{"formula": "Sr2Zn3O5(010) slab", "sg": "Immm", "case": "film thickness 4.2 Å", "xc": "hybrid DFT (HSE06)", "electron affinity [eV]": 2.45}